YScHf (I4mm, tetragonal) by r²SCAN (remark: doubtful) → phonon-induced electrical resistivity parallel to the basal plane at room temperature 117.7 uOhm cm, c-axis electron-phonon resistivity at room temperature 266.9 uOhm cm, EPC constant λ 1.463, electron MFP at room temperature 1.322 nm
Ag$_2$Cu (P6$_3$/mmc, hexagonal), using the Pt$_2$Cu cell parameters by GGA-PBEsol → phonon-induced electrical resistivity parallel to the basal plane at room temperature 1.985 uOhm cm, c-axis electron-phonon resistivity at room temperature 2.048 uOhm cm, EPC constant λ 0.140, electron MFP at room temperature 40.68 nm